Calculated properties

formula & space group & system & experiment & theory & remark & result \\
\hline
PtAu3 & R-3m & - & - & r2SCAN & - & ΔHf 0.01 eV/atom \\
Y2Al3Si2(100) & C2/m & film 19.8 angstroms in thickness & - & LDA & - & electronic DOS in a window of about ±0.2 eV centered on the Fermi energy 0.435 states/eV per atom \\
zinc-blende aluminum arsenide(110) & F-43m & film 4.0 angstroms in thickness & AlAs (F-43m): ionisation energy = 6 eV & TPSS & - & ionization energy 5.72 eV \\
HfTi2Ga2(100) & P4/mbm & film 3.6 angstroms in thickness & - & PBEsol & - & electron work function 4.16 eV \\
HfTaPd6 & P63/mmc & neutral Pd-on-Hf antisite, 32-atom cell, from the pure elements & - & PBEsol & - & formation energy E_f 2.60 eV \\
HfTi4C5 & R-3m & hafnium-site zirconium (ZrHf), 1/4 substitution & - & PBEsol & - & electronic DOS in a window of about ±0.4 eV centered on the Fermi energy 0.164 states/eV per atom \\
HSbS2 & P-1 & - & - & r²SCAN+D3(BJ) & - & calculated largest energy gap near the Fermi level 1.517 eV; calculated HOMO-LUMO gap 1.517 eV \\
Ti6AlSn & P-3m1 & - & - & r2SCAN & - & ΔHf -0.32 eV/atom \\
Mg2IrAl3 & P63/mmc & - & - & MACE-MPA-0 (machine-learned potential) & - & B0 95 GPa \\
La4InGa3O12 & P-1 & - & - & SevenNet-l3i5 (machine-learned potential) & - & mean atomic volume 12.8 Å^3/atom \\
Ba6GaSb2 & P-62m & - & - & MS-PBEl & - & electronic DOS in a window of about ±0.4 eV centered on the Fermi energy 0.934 states/eV per atom \\
Ca2TiSiSe2O12 & C2 & - & - & MACE-MPA-0 (machine-learned potential) & - & speed of sound (shear waves, polycrystal) 3.785 km/s; Debye temperature (elastic) 549.6 K \\
K2CdCl4(100) & C2/m & film 17.2 angstroms in thickness & - & r²SCAN-L & - & ionization energy 6.13 eV \\
HgZn4S2Te3(11-20) & R3m & film 4.1 angstroms in thickness & - & HSE06 & - & ionization energy 6.14 eV \\
CaZnSbH(11-20) & R-3m & film 6.5 angstroms in thickness & - & HSE06 & - & electron affinity χ 3.28 eV \\
Ti3Pt2PdZn2Al(010) & Amm2 & film 12.8 angstroms in thickness & - & r2SCAN & - & average nearest-neighbor distance ⟨dNN⟩ 2.613 Å; geometric slab thickness excluding atomic radii 11.08 Å; closest atom–atom distance 2.523 Å \\
Fe2Co3Ni2(11-20) & R3m & film 6.2 angstroms in thickness & - & PBEsol & - & surface energy σ 2.77 J/m^2 \\
Al8Si & I4/mmm & - & - & r2SCAN & doubtful & electronic DOS in a window of about ±0.2 eV centered on the Fermi energy 0.386 states/eV per atom \\
potassium hexafluoroplatinate(V) & R-3m & - & - & r2SCAN & - & electronic DOS in a window of about ±0.4 eV centered on the Fermi energy 0.911 states/eV per atom \\
In2Ga3As4Sb & I-4m2 & neutral lithium in an interstitial position (Li_i), 30-atom simulation cell, with respect to the elemental phases & - & LDA & doubtful: it includes the strain energy of another functional's geometry & formation energy E_f -0.20 eV \\
Sc5Sn3 & P6_3/mcm & neutral tin monovacancy (VSn), 32 atoms/cell & - & r2SCAN & - & average outward breathing displacement of the defect's nearest neighbours -0.008 Å; max. displacement of host atoms 0.108 Å \\
Sc5Ir3 & P6_3/mcm & - & - & r2SCAN & - & cell parameter a 7.873 Å; lattice constant c 5.682 Å \\
TiAgAl2(100) & I-4m2 & film 5.8 angstroms in thickness & - & HSE12 & - & electronic DOS in a window of about ±0.2 eV centered on the Fermi energy 0.453 states/eV per atom \\
Mg15Co & P-6m2 & magnesium-site zinc (ZnMg) (site 5 of 5), 1/45 substitution & - & PBEsol+DMFT & - & largest paramagnetic-state d-shell local moment at long times 0.620 μB; maximum equal-time d-shell moment 1.354 μB \\
TiSiC2 & P-4m2 & neutral hydrogen in an interstitial position (H_i), 32-atom simulation cell, with respect to the elemental phases & - & PBEsol & - & formation energy E_f 0.39 eV \\
Ti5WZn2(100) & I4/mmm & film 6.8 angstroms in thickness & - & HSE06 & - & calculated energy band gap 0.00 eV \\
Ba2Ti3Se8 & C2/m & (110) surface, 13.2 Å film & - & PBEsol & - & calculated energy band gap 0.73 eV \\
BaAu2GaAl(100) & P4/nmm & film 4.6 angstroms in thickness & - & r2SCAN & - & average nearest-neighbor distance ⟨dNN⟩ 2.710 Å; geometric slab thickness excluding atomic radii 2.759 Å; closest atom–atom distance 2.527 Å \\
TiNbO4 & Pmma & - & - & r2SCAN & - & electronic DOS in a window of about ±0.4 eV centered on the Fermi energy 0.328 states/eV per atom; spin polarization near the Fermi level 73.93 %; largest on-site spin moment 0.327 μB \\
Ga4N2AsSb & P-4m2 & neutral Ga-on-Sb antisite, 32-atom cell, from the pure elements & - & r2SCAN & doubtful & formation energy E_f -0.54 eV \\
Sn2PtS4Se2 & - & neutral selenium monovacancy (VSe) (next to 1 Pt and 2 Sn) in a sheet, 27 atoms/cell & - & HSE12 & doubtful & ionization energy 6.60 eV \\
HfTe(11-20) & P-6m2 & film 9.2 angstroms in thickness & - & r2SCAN & - & electron work function 3.66 eV \\